First-principles data

Task: estimate the r2SCAN+rVV10 result for the reaction Si-O + H2O → Si-OH + H-O of one molecule with one Si-O bond in vitreous Zn2SiO4 (at one 1.6 Å bond picked for a low transition state, with the attacked Si bonded to 4 O, and the leaving O to 1 Si and 1 Zn at an angle of 109° to the bond, at the transition state) (remark: a learned potential made the glass; other bonds change too; the highest of 2 saddles).
Answer: magnitude of the imaginary frequency with all other glass atoms fixed 77 cm^-1, Si···O separation of the attacked centre and the leaving atom 1.68 Å, Si–O_mol distance at the attacked Si 2.77 Å, distance between the O of the molecule and the transferred H 1.85 Å and distance of the transferred hydrogen atom from the leaving oxygen atom 0.98 Å

Task: estimate the LDA on r2SCAN+rVV10 geometries result for a shorted metal-ferroelectric-metal structure of Pca2_1 Hf0.5Zr0.5O2(001) with W(110) as top and bottom electrodes (8 cation planes thick, ordered alloy, bcc W strained to fit the film, abrupt single-domain model, polarization counted from cubic fluorite, with 1 O added for each outermost cation at its top interface, at the top electrode) (remark: the same calculation in r2SCAN+rVV10 missed its lab check; includes any change in the interface's bonding).
Answer: n-type Schottky barrier for P away from the electrode relative to P toward it 0.60 eV